Simulation summary

TiNb4Te2S6(-111) surface (P-1, #2)
functional: r²SCAN
surface energy σ: 0.47 J m⁻²

Bi2Tc2O7 (Ima2)
functional: r²SCAN
crystallographic density Dx: 8.20 g/cm3
decomposition energy ΔEd (compound minus competing phases): 17 meV/atom
cohesive energy per atom: 4.86 eV atom⁻¹

ZrNO4 (C2/m, #12)
functional: r2SCAN+rVV10
crystallographic density Dx: 3.32 g/cm3
decomposition energy ΔEd (compound minus competing phases): 257 meV/atom
cohesive energy per atom: 5.46 eV atom⁻¹

MgSiF6 (R-3, #148)
functional: r²SCAN
modulus of rigidity (G): 45 GPa
E-modulus: 92 GPa